{"formula": "ZrVS4", "sg": "P2/m, monoclinic", "xc": "BEEF-vdW", "remark": "doubtful: it relaxed to a cell whose proportions differ from the given one's by over 8%", "mean atomic volume [A^3/atom]": 22}
{"formula": "In2Ga2AlAs5", "sg": "Imm2, orthorhombic", "xc": "GFN1-xTB (tight binding)", "mean atomic volume [A^3/atom]": 24}
{"formula": "CaHgBr2", "sg": "R-3m, rhombohedral", "xc": "PBEsol", "orientationally averaged effective hole mass (harmonic average) [m0]": 1.685, "Hill shear modulus [GPa]": 4.49, "Hill-averaged Young's modulus [GPa]": 11.34, "elastic stiffness constant C11 [GPa]": 23.75, "elastic stiffness constant C12 [GPa]": 5.64}
{"formula": "K2RuO2F", "sg": "P-3m1, trigonal", "xc": "RPA@r²SCAN", "formation energy per atom [eV/atom]": -1.7}